Simulation summary

We ran r2SCAN+rVV10 on Ge3SiTe5 (R-3m) and found that its density ρ is 5.63 g/cm3, its ΔE vs. competing phases is 93 meV per atom, its cohesive energy is 3.26 eV per atom and its D(EF) is 0.26 per eV per atom.

When Ge2SbTe2 (R3m) is calculated with vdW-DF3-opt2, the density ρ is 6.15 g/cm3.

We ran r2SCAN+rVV10 on NbAsO3 (P-1) and found that its ΔEf is -2.2 eV per atom.

We ran r²SCAN on Mo2SnBa2N4 (I4/mmm) and found that its density ρ is 6.42 g/cm3, its ΔE vs. competing phases is 238 meV per atom, its cohesive energy is 4.78 eV per atom and its D(EF) is 0.37 per eV per atom.

We ran r2SCAN+rVV10 on the (001) surface of Hg3BeSe4 (I-42m) and found that its surface formation energy is 0.3 J m⁻².

When Sc2Co2Ru2SnSb (P4mm) is calculated with r²SCAN, the ΔEf is -0.5 eV per atom.

We ran the learned potential PET-OMATPES, at its own relaxed structure and not DFT's on VCuN2 (R-3m) and found that its volume after relaxation with a machine learning potential is 10.41 Å3/atom, its MLFF-predicted E_form after MLFF relaxation is -0.386 eV per atom and its MLIP energy above competing phases (MLIP-relaxed structures) is 280 meV per atom.

We ran r²SCAN on BiYSr2Se5 (Pnma) and found that its total magnetic moment per atom is 0.0 Bohr magnetons per atom.

We ran r²SCAN on WIn3N5 (P21) and found that its cell volume per atom is 16 Å3/atom.

We ran r2SCAN+rVV10 on MgSb2Te4 (P-3m1) and found that its modulus of elasticity in shear is 10 GPa and its E-modulus is 27 GPa.

We ran r²SCAN on Zn11Hf3 (Immm) and found that its modulus of elasticity in shear is 58 GPa and its E-modulus is 150 GPa.

When RaRhCuH6 (P212121) is calculated with r²SCAN, the density ρ is 6.58 g/cm3, the ΔE vs. competing phases is -1 meV per atom and the cohesive energy is 3.11 eV per atom.

When YPdAs (Pnma) is calculated with r²SCAN, the bulk modulus B0 is 115 GPa.

When Ta3ScN6 (Cm) is calculated with r²SCAN, the ΔEf is -1.4 eV per atom.

When CuBa5C2O2 (C2/m) is calculated with r²SCAN (remark: the magnetic order is undecided), the largest atom-resolved magnetic moment is 0.18 μ_B, the μ0M is 0.00 T, the absolute spin polarisation at the Fermi level is 0.00 % and the energy of the lowest non-ferromagnetic order relative to the ferromagnetic state is -4 meV per magnetic atom.

When MgGeB2O6 (R-3) is calculated with r²SCAN, the total magnetic moment per atom is 0.0 Bohr magnetons per atom.